Simulation summary

When CH2 adsorbed on Al-terminated γ-TiAl(110) precovered with 10.2 CH3 per nm² (cell cross-section 1.37 nm^2) is calculated with rev-vdW-DF2 (remark: the surface itself rearranges; the layer rearranges into a lower form than its reference; the layer has a lower arrangement that the search missed; may include a further rebuilding of the surface), the shortest bond from adsorbate C to surface Al is 2.06 Å, the shortest bond from adsorbate C to surface Ti is 2.23 Å, the shortest bond from adsorbate H to surface Ti is 1.96 Å and the longest C-H bond length within the adsorbate is 1.15 Å.